Simulation summary

[r2SCAN+rVV10] V single atom on a free-standing 1H-WS₂ monolayer with a single O-for-S substitution in the top S layer, relaxed adsorption configuration, approached from below (remark: this method missed its lab check): vertical displacement from the sheet midplane, upward positive = -2.89 angstrom
[r2SCAN+rVV10] lone strontium atom on a free-standing one-layer GaSe membrane with one missing Se atom in the top face, relaxed adsorption configuration, approached from below (remark: this method missed its lab check): vertical displacement from the sheet midplane, upward positive = -4.22 angstrom
[r2SCAN+rVV10] one Bi atom on free-standing monolayer 1H-MoTe2 with O in place of one Te of the upper face, where it lands from below (remark: this method missed its lab check): vertical displacement from the sheet midplane, upward positive = -4.73 angstrom
[r2SCAN+rVV10] one V atom on free-standing monolayer 1H-MoTe2 with one Te vacancy in the upper face, where it lands from below (remark: this method missed its lab check): vertical displacement from the sheet midplane, upward positive = -3.25 angstrom